{"compound": "tetragonal Pd9InAl2", "space_group": "P4/mmm, no. 123", "method": "DFT-r2SCAN", "electrons per atom (filled shells, Al 3p)": 1.9, "band centre from the Fermi level (filled shells, Al 3p) [eV]": -3.90}
{"compound": "orthorhombic Ba5As4", "space_group": "Cmce, no. 64", "method": "r2SCAN+rVV10", "electron density of states mass [m_e]": 7.3, "effective density of conduction states at 300 K [per cm³]": 4.9e+20, "distance to the next conduction band [eV]": 0.00, "hole mass [m_e]": 0.77, "hole density of states mass [m_e]": 0.92, "effective density of valence states at 300 K [per cm³]": 2.2e+19}